Computed values

formula & symmetry & case & theory & remark & result \\
\hline
Al$_3$Sc & Pm-3m, No. 221 & point defect H$_\text{i}$, 1 bar H$_2$ atmosphere, in the absence of compound formation & r²SCAN & not checked against measurements & log₁₀ c$_{eq}$ (dissolved H atoms per host atom, T = 100 °C) -12.3; log₁₀ c$_{eq}$ (dissolved H atoms per host atom, T = 400 °C) -8.1; log₁₀ c$_{eq}$ (dissolved H atoms per host atom, T = 800 °C) -6.1 \\
gas-phase reaction Te(NiPr2)2 → TeH(NiPr2) + iPrN=CMe2 & - & - & PBE0-D3(BJ) & - & magnitude of the imaginary frequency at the transition state 206 1/cm; r‡(C···H), breaking 1.306 Å; r‡(Te···N), breaking 2.659 Å; forming Te-H bond length in the transition state 1.964 Å \\
corundum (Al$_2$O$_3$) & - & point defect Fe$_\text{Al}$, spin magnetic moments of 3 and 2 μB in charge states +2 and +1, respectively & r²SCAN & this method missed its lab check & charge-state transition level (1+/2+) referenced to the VBM 0.41 eV; charge-state transition level (1+/2+) under the CBM 6.74 eV \\
α-PbO2-type TiO2 with 2 N for O and 1 O vacancy in 8 formula units & - & relaxed to zero stress, lowest-energy configuration sampled, SG P1 & r²SCAN+rVV10 & not checked against measurements; the α-PbO2-type cell is partly reconstructed; the α-PbO2-type cell's phonons weren't tested & smallest unit-cell parameter 4.869 Å; intermediate unit-cell length 4.961 Å; largest of the lattice constants a, b and c 5.018 Å; volume per formula unit 29.78 Å3; largest displacement magnitude u$_{max}$ from ideal positions 1.30 Å \\